Computed values

| Compound | Space group | Functional | Calculated minimum vertical gap between the valence and conduction bands [eV] |
|---|---|---|---|
| BaNiF4 | Cmc21 | DFT-r2SCAN | 3.23 |